Within r²SCAN+rVV10, C$_{10}$H$_{14}$CdN$_{8}$O$_{2}$ [P$\bar{1}$, triclinic] is found to have an electrons per atom (filled shells, N 2p) of 3.6, a band centre from the valence band top (filled shells, N 2p) of -3.44 eV, an electrons per atom (filled shells, H 1s) of 0.7 and a band centre from the valence band top (filled shells, H 1s) of -4.85 eV.
Within r²SCAN+rVV10, C$_{16}$H$_{10}$HgN$_{4}$O$_{2}$ [P$\bar{1}$, triclinic] is found to have an electrons per atom (filled shells, N 2p) of 3.6, a band centre from the valence band top (filled shells, N 2p) of -4.77 eV, an electrons per atom (filled shells, H 1s) of 0.7 and a band centre from the valence band top (filled shells, H 1s) of -6.02 eV.
the Ti-V-Pt compound TiVPt$_{2}$ [P4/mmm, tetragonal] was studied in r²SCAN, where its electrons per atom (filled shells, Ti 3d) equals 2.9, its band centre from the Fermi level (filled shells, Ti 3d) equals -2.42 eV, its electrons per atom (filled shells, V 3d) equals 3.8, its band centre from the Fermi level (filled shells, V 3d) equals -1.91 eV, its electrons per atom (filled shells, Pt 5d) equals 8.9 and its band centre from the Fermi level (filled shells, Pt 5d) equals -4.28 eV.
Within r²SCAN+rVV10, the rubidium lanthanum protactinium selenide Rb$_{3}$La$_{2}$PaSe$_{6}$ [C2/m, monoclinic] is found to have an electrons per atom (filled shells, Rb 4p) of 6.0, a band centre from the Fermi level (filled shells, Rb 4p) of -12.72 eV, an electrons per atom (filled shells, La 5d) of 1.8, an electrons per atom (filled shells, La 4f) of 0.2, a band centre from the Fermi level (filled shells, La 4f) of -3.26 eV and an electrons per atom (filled shells, Pa 6d) of 2.2.
HoBi$_{2}$O$_{4}$Br [P4/mmm, tetragonal] was studied in r²SCAN, where its electrons per atom (filled shells, Ho 5d) equals 1.1, its band centre from the valence band top (filled shells, Ho 5d) equals -3.10 eV, its electrons per atom (filled shells, Bi 6s) equals 1.7, its band centre from the valence band top (filled shells, Bi 6s) equals -8.32 eV, its electrons per atom (filled shells, Bi 6p) equals 1.4 and its band centre from the valence band top (filled shells, Bi 6p) equals -3.51 eV.
Within r²SCAN, Ni$_{8}$SiP$_{2}$ [Immm, orthorhombic] is found to have an electrons per atom (filled shells, Ni 3d) of 8.9, a band centre from the Fermi level (filled shells, Ni 3d) of -2.35 eV, an electrons per atom (filled shells, Si 3p) of 3.1, a band centre from the Fermi level (filled shells, Si 3p) of -5.12 eV, an electrons per atom (filled shells, P 3p) of 3.8 and a band centre from the Fermi level (filled shells, P 3p) of -6.06 eV.
Cs$_{2}$SnP$_{4}$O$_{13}$ [P$\bar{1}$, triclinic] was studied in r²SCAN, where its electrons per atom (filled shells, Cs 5p) equals 6.0, its band centre from the valence band top (filled shells, Cs 5p) equals -5.27 eV, its electrons per atom (filled shells, Sn 5s) equals 0.6, its band centre from the valence band top (filled shells, Sn 5s) equals -8.26 eV, its electrons per atom (filled shells, Sn 5p) equals 0.9 and its band centre from the valence band top (filled shells, Sn 5p) equals -5.78 eV.
the Y-Au-Zn-Al compound YAu$_{2}$ZnAl$_{2}$ [P$\bar{3}$m1, trigonal] was studied in r²SCAN, where its electrons per atom (filled shells, Y 4d) equals 2.2, its band centre from the Fermi level (filled shells, Y 4d) equals -2.40 eV, its electrons per atom (filled shells, Au 5d) equals 9.6, its band centre from the Fermi level (filled shells, Au 5d) equals -5.75 eV, its electrons per atom (filled shells, Zn 3d) equals 10 and its band centre from the Fermi level (filled shells, Zn 3d) equals -8.03 eV.
the scandium silicide Sc$_{5}$Si$_{3}$ [I4/mcm, tetragonal] was studied in r²SCAN, where its electrons per atom (filled shells, Sc 3d) equals 1.9, its band centre from the Fermi level (filled shells, Sc 3d) equals -1.70 eV, its electrons per atom (filled shells, Si 3p) equals 3.4 and its band centre from the Fermi level (filled shells, Si 3p) equals -2.55 eV.
Within r²SCAN, the lanthanum thulium sulfide LaTmS$_{3}$ [Pnma, orthorhombic] is found to have an electrons per atom (filled shells, La 5d) of 1.7, an electrons per atom (filled shells, La 4f) of 0.2, a band centre from the valence band top (filled shells, La 4f) of -1.63 eV, an electrons per atom (filled shells, Tm 5d) of 1.8, an electrons per atom (filled shells, S 3p) of 4.7 and a band centre from the valence band top (filled shells, S 3p) of -2.08 eV.
Within r²SCAN, Ac$_{2}$N$_{2}$Te [C2/c, monoclinic] is found to have an electrons per atom (filled shells, Te 5s) of 1.6, a band centre from the valence band top (filled shells, Te 5s) of -11.05 eV, an electrons per atom (filled shells, Te 5p) of 4.4 and a band centre from the valence band top (filled shells, Te 5p) of -2.65 eV.
Y2MgHf [P4/mmm] was studied in r²SCAN, where its electrons per atom (filled shells, Y 4d) equals 2.3, its band centre from the Fermi level (filled shells, Y 4d) equals -1.21 eV, its electrons per atom (filled shells, Hf 5d) equals 2.9 and its band centre from the Fermi level (filled shells, Hf 5d) equals -1.02 eV.
Within r²SCAN, the silver rhodium plutonium oxide AgRhPuO$_{6}$ [C2/c, monoclinic] is found to have an electrons per atom (filled shells, Pu 5f) of 4.8, a band centre from the Fermi level (filled shells, Pu 5f) of -2.67 eV, an electrons per atom (filled shells, O 2p) of 4.6 and a band centre from the Fermi level (filled shells, O 2p) of -4.01 eV.
Sr4InBi8 [Pmm2] was studied in r²SCAN+rVV10, where its electrons per atom (filled shells, In 5s) equals 1.4, its band centre from the Fermi level (filled shells, In 5s) equals -5.36 eV, its electrons per atom (filled shells, In 5p) equals 2.1, its electrons per atom (filled shells, Bi 6s) equals 1.9, its band centre from the Fermi level (filled shells, Bi 6s) equals -10.88 eV and its electrons per atom (filled shells, Bi 6p) equals 3.7.
Within r²SCAN+rVV10, Ba3GaS4Cl [Pnma] is found to have an electrons per atom (filled shells, Ba 5p) of 6.0, a band centre from the valence band top (filled shells, Ba 5p) of -11.94 eV, an electrons per atom (filled shells, Ga 4s) of 0.9, a band centre from the valence band top (filled shells, Ga 4s) of -7.62 eV, an electrons per atom (filled shells, Ga 4p) of 1.9 and an electrons per atom (filled shells, S 3p) of 5.2.
Within r²SCAN, the Ti-Pt-In compound Ti$_{12}$PtIn$_{3}$ [P4/mmm, tetragonal] is found to have an electrons per atom (filled shells, In 5p) of 2.9 and a band centre from the Fermi level (filled shells, In 5p) of -2.43 eV.